4H-AlN (space group P63mc) by r2SCAN → density 3.27 g cm⁻³, energy above the lowest-energy combination of other phases 13 meV atom⁻¹, E_coh 5.81 eV/atom; vs measured: AlN (hexagonal, P63mc): density = 3.255 g/cm³ (298 K); AlN (wurtzite, P63mc): cohesive energy = 5.81 eV per atom
orthorhombic RbCuO2 (space group Cmcm) by r2SCAN → density 3.87 g cm⁻³, energy above the lowest-energy combination of other phases -95 meV atom⁻¹, E_coh 3.72 eV/atom
orthorhombic NdRu2B2 (space group Fddd), no spin by PBE → density 8.18 g cm⁻³, DOS(EF) 0.44 per eV per atom
rhombohedral Mg4AlSbTe4 (space group R3m) by r2SCAN → density 3.82 g cm⁻³, energy above the lowest-energy combination of other phases 29 meV atom⁻¹, E_coh 3.08 eV/atom
orthorhombic Sn3ICl5 (space group Amm2) by optB86b-vdW → density 4.39 g cm⁻³, energy above the lowest-energy combination of other phases 25 meV atom⁻¹
Ni2Be9Si (space group R3m), no spin by r2SCAN → density 3.76 g cm⁻³, E_coh 4.21 eV/atom, DOS(EF) 0.153 per eV per atom
1T-Ta2CS2 (space group P-3m1) by r²SCAN+rVV10 → density 9.08 g cm⁻³, energy above the lowest-energy combination of other phases -41 meV atom⁻¹, E_coh 7.19 eV/atom, DOS(EF) 0.26 per eV per atom
rhombohedral Rh3Pt6B (space group R3m) by r2SCAN → density 17.62 g cm⁻³, energy above the lowest-energy combination of other phases 9 meV atom⁻¹, E_coh 5.76 eV/atom, DOS(EF) 1.17 per eV per atom